DFT results

Crystal & Space group & Case & Method & Remark & Result \\
\hline
monoclinic HfO2 & P21/c & Nb on Hf's site next to Si on Hf's site, charge 0, spin 1/2, about C1 symmetry, nucleus: Hf with 7 O at 2.06 to 2.24 Å, 3.42 Å from the atom with the most spin & DFT-HSE06 & hardly checked against measurements for such a metal; the isotropic part lacks core polarization & principal component of A(¹⁷⁷Hf) with the smallest absolute value 19.0 MHz; hafnium-177 hyperfine interaction tensor eigenvalue with the middle absolute value 20.0 MHz; largest-magnitude principal value of the ¹⁷⁷Hf hyperfine tensor 20.5 MHz \\
amorphous InGaO_x (In/Ga = 1/1) & - & O atom (bonded to 1 In and 3 Ga; 2.39 Å from the defect) at an O vacancy with one H 3.0 Å away (charge +1; as H on metal; the missing O was bonded to 2 In and 2 Ga; the metals nearest to the vacant site are In at 2.2 Å, Ga at 2.4 Å, Ga at 2.4 Å, In at 2.8 Å and Ga at 3.4 Å) & HSE06 on r²SCAN geometries & such values missed their lab check; a learned potential made the glass; the sign means little, as η is near 1 & NQCC C_Q for ¹⁷O 4.69 MHz \\